Computed values

Within r2SCAN, a neutral Mg-site vacancy (site 2 of 2) in orthorhombic CdMg3F8 [Cmmm] (24-atom simulation cell, with respect to the elemental phases) (remark: doubtful: it includes the strain energy of another functional's geometry) is found to have an energy of formation of 13.66 eV.

Within r2SCAN+SOC, a neutral N-site vacancy (next to 2 Al and 2 In) in monoclinic Al3In2N5 [C2] (30-atom simulation cell, with respect to the elemental phases) (remark: doubtful: it includes the strain energy of another functional's geometry) is found to have an energy of formation of 3.78 eV.